DFT results

Compound & Symmetry & System & Theory & Remark & Surface formation energy [J m⁻²] & measured \\
\hline
BaBiS2F & P4/nmm & (100) surface, 4.2 Å film & GGA-PBEsol & - & 0.3 & - \\
YSc$_{5}$S$_{6}$ (0 1 0) & C2/m & 5.5 Å thick & AM05 & doubtful: it includes the strain energy of another functional's geometry & 1.1 & - \\
NaCaCoH$_{6}$ (1 1 0) & F$\bar{4}$3m & 4.9 Å thick & HSE06 & - & 0.5 & - \\
Ti$_{5}$AuIn$_{4}$ (1 0 1) & P4/mmm & 11.7 Å thick & LDA & doubtful: it includes the strain energy of another functional's geometry & 1.9 & - \\
V4NiGa & Cmmm & (100) surface, 9.8 Å film & HSE06 & doubtful: it includes the strain energy of another functional's geometry & 2.6 & - \\
Ag3Sn & P63/mmc & (10-10) surface, 10.3 Å film & r2SCAN+rVV10 & doubtful: it includes the strain energy of another functional's geometry & 1.0 & - \\
Sc2AsTe & R-3m & (11-20) surface, 13.8 Å film & PET-OMat-S (machine-learned potential) & - & 1.0 & - \\
L12 AgCu$_{3}$ (1 1 1) & Pm$\bar{3}$m & 4.3 Å thick & GGA-PBEsol & - & 1.4 & - \\
PdIn$_{2}$ (1 1 1) & Fm$\bar{3}$m & 18.3 Å thick & TM & doubtful: it includes the strain energy of another functional's geometry & 1.0 & - \\
BiGaO$_{3}$ (11$\bar{2}$0) & R$\bar{3}$ & 7.8 Å thick & r2SCAN+D3(BJ)-ATM & - & 0.8 & - \\
IrSbP & P21/c & (001) surface, 5.8 Å film & WC & doubtful: it includes the strain energy of another functional's geometry & 1.4 & - \\
Nb$_{8}$Sn (1 0 0) & I4/mmm & 9.8 Å thick & MS-B86bl & doubtful: it includes the strain energy of another functional's geometry & 2.6 & - \\
V2MoPd & P4/mmm & (110) surface, 10.8 Å film & r²SCAN & - & 2.3 & - \\
Pd$_{4}$Te (1 0 1) & P$\bar{4}$2$_{1}$c & 7.9 Å thick & GGA-PBEsol & - & 1.2 & - \\
MnP-type NiGe (1 1 0) & - & 4.3 Å thick & MACE-MPA-0 (machine-learned potential) & - & 1.3 & - \\
Zr$_{2}$AgZn$_{6}$ (10$\bar{1}$0) & P6/mmm & 13.1 Å thick & GGA-PBEsol & - & 1.8 & - \\
tetragonal PrCu2Sn2(100) surface & #129 & thickness t = 6.6 Å & PBEsol+SOC & - & 1.1 & - \\
Mg2FeGa3 & Cmcm & (110) surface, 9.0 Å film & optPBE-vdW & doubtful: it includes the strain energy of another functional's geometry & 0.8 & - \\
quartz (SiO$_{2}$) & P3$_{2}$21 & (0001)-oriented surface, 5.5 Å thick & non-SCC DFTB (tight binding) & - & 1.6 & SiO2 (quartz, P3121): mean surface energy = 0.78 J/m² (powder) \\
Ca$_{3}$InO (11$\bar{2}$0) & P6$_{3}$/mmc & 13.7 Å thick & LDA & doubtful: it includes the strain energy of another functional's geometry & 1.1 & - \\
YRh$_{4}$Ge$_{2}$ (0 0 1) & P4$_{2}$/mnm & 7.7 Å thick & PET-OMAD-S (machine-learned potential) & - & 2.0 & - \\
Ta$_{7}$Nb (1 0 0) & I4/mmm & 4.6 Å thick & r²SCAN & - & 2.6 & - \\
GaAl$_{2}$BP$_{4}$ (11$\bar{2}$0) & P3m1 & 5.5 Å thick & HSE06 & - & 0.7 & - \\
Gd$_{2}$AgZn (1 1 0) & P4/mmm & 7.6 Å thick & HISS & doubtful: it includes the strain energy of another functional's geometry & 1.0 & - \\